{"compound": "Mg3La3AuIn2", "space_group": "P31m, no. 157", "method": "r2SCAN meta-GGA", "density of states within about 0.4 eV of the Fermi level [states/eV per atom]": 0.801}
{"compound": "HgGeS", "space_group": "P3m1, no. 156", "system": "(11-20) surface plane, thickness t = 10.7 Å", "method": "r2SCAN meta-GGA", "surface energy [J/m2]": 0.2}
{"compound": "AgZn2InTe4", "space_group": "I-42m, no. 121", "system": "cadmium at the indium position (CdIn), 1 in every 4 substituted", "method": "r2SCAN meta-GGA", "lattice constant a [Å]": 6.274, "lattice constant c [Å]": 12.66, "mean distance from the doped site to its 4 nearest neighbours [Å]": 2.815, "change in volume per atom [%]": -0.431}
{"compound": "Ti2NbGe6", "space_group": "C222, no. 21", "system": "(001) surface plane, thickness t = 6.7 Å", "method": "r2SCAN meta-GGA", "surface energy [J/m2]": 1.7}